Within r2SCAN meta-GGA, CaAu2O4 [I41/a, #88] is found to have a magnetic moment of 0.00 Bohr magnetons per atom.
Lu6RhBi2 [P-62m, #189] was studied in r2SCAN meta-GGA, where its magnetic moment equals 0.33 Bohr magnetons per atom.
Within r2SCAN meta-GGA, AsSe2 [C2, #5] is found to have a magnetic moment of 0.00 Bohr magnetons per atom.
Within r2SCAN+rVV10, Cs3KHg2F9 [P-3m1, #164] (remark: the magnetic order is undecided) is found to have a magnetic moment of 0.07 Bohr magnetons per atom.
Within r2SCAN meta-GGA, Mn24Al5 [I-43m, #217] is found to have a magnetic moment of 0.00 Bohr magnetons per atom.
Within r2SCANh, CaBiTaO5 [P21/c] is found to have a magnetic moment of 0.00 Bohr magnetons per atom.
RhBe [Pm-3m, #221] was studied in r2SCAN meta-GGA, where its magnetic moment equals 0.00 Bohr magnetons per atom.
Y4NiS3 [R-3m, #166] was studied in r2SCAN meta-GGA (remark: the magnetic order is undecided), where its magnetic moment equals 0.05 Bohr magnetons per atom.
Within r2SCAN+rVV10, Pr4Te3Se [R-3m, #166] (remark: 4f moments left out) is found to have a magnetic moment of 0.00 Bohr magnetons per atom.
SrCu(SeO3)2 [C2/c, #15] was studied in r2SCAN+U, where its magnetic moment equals 0.00 Bohr magnetons per atom.
Within r2SCAN meta-GGA, KNi4P2 [Cmmm, #65] is found to have a magnetic moment of 0.00 Bohr magnetons per atom.
LaZn2Al2 [I4/mmm, #139] was studied in r2SCAN meta-GGA, where its magnetic moment equals 0.00 Bohr magnetons per atom.
Ag6In [R-3, #148] was studied in r2SCAN meta-GGA, where its magnetic moment equals 0.00 Bohr magnetons per atom.
Zn5SeS4 [I-4m2, #119] was studied in r2SCAN meta-GGA, where its magnetic moment equals 0.00 Bohr magnetons per atom.
MgCd2Se3 [Imm2] was studied in r2SCAN meta-GGA, where its magnetic moment equals 0.00 Bohr magnetons per atom.
Within r2SCAN meta-GGA, potassium hexafluorotantalate (KTaF6) [P42/mcm, #132] is found to have a magnetic moment of 0.00 Bohr magnetons per atom.
SrAlRuO5 [C2/c] was studied in r2SCAN meta-GGA, where its magnetic moment equals 0.00 Bohr magnetons per atom.
dichromium carbide (Cr2C) [P-31m, #162] was studied in r2SCAN meta-GGA, where its magnetic moment equals 0.00 Bohr magnetons per atom.
Within r2SCAN meta-GGA, Y5NiS4 [C2/m, #12] is found to have a magnetic moment of 0.00 Bohr magnetons per atom.
Within r2SCAN meta-GGA, Li2Sn2Se3 [C2/m, #12] is found to have a magnetic moment of 0.00 Bohr magnetons per atom.
Within r2SCAN meta-GGA, TiCu2P [I41/amd, #141] is found to have a magnetic moment of 0.00 Bohr magnetons per atom.
zavaritskite (bismuth oxyfluoride) [P4/nmm, #129] was studied in r2SCAN meta-GGA, where its magnetic moment equals 0.00 Bohr magnetons per atom.
Y2ScN3 [P-3m1, #164] was studied in r2SCAN+rVV10, where its magnetic moment equals 0.00 Bohr magnetons per atom.
HfZr4O [Cc, #9] was studied in r2SCAN meta-GGA, where its magnetic moment equals 0.00 Bohr magnetons per atom.
HfZr3N4 [R-3m, #166] was studied in revTPSS, where its magnetic moment equals 0.00 Bohr magnetons per atom.
BaSi [Cmcm] was studied in optB86b-vdW, where its magnetic moment equals 0.00 Bohr magnetons per atom.
Within r2SCAN meta-GGA, CsInO2 [P63/mmc, #194] is found to have a magnetic moment of 0.00 Bohr magnetons per atom.
Within r2SCAN meta-GGA, ZrTiN [I41md, #109] is found to have a magnetic moment of 0.00 Bohr magnetons per atom.
Within r2SCANh, Hf3SnO8 [P2, #3] is found to have a magnetic moment of 0.00 Bohr magnetons per atom.
Within r2SCANh, Dy2O2S [P-3m1] (remark: 4f moments left out) is found to have a magnetic moment of 0.00 Bohr magnetons per atom.
Within r2SCAN meta-GGA, Ba2RuO5 [I4mm, #107] is found to have a magnetic moment of 0.00 Bohr magnetons per atom.
Within r2SCAN meta-GGA, TiW [Cmmm] (remark: the magnetic order is undecided) is found to have a magnetic moment of 0.07 Bohr magnetons per atom.